DFT results

Task: estimate the HSE06 ΔSCF on r2SCAN geometries result for a defect pair of Ti substituting for Mo and Cl substituting for S in 2H-MoS$_2$ (P6$_3$/mmc) (2H polytype, at the measured lattice, charge -1, atom: Mo with 5 S at 2.38 to 2.40 Å and 1 Cl at 2.47 Å, 2.5 Å from the defect) (remark: such values missed their lab check, which had only other elements).
Answer: Mo 3d core-electron binding energy shift (ΔCEBE) relative to the pristine lattice -0.42 eV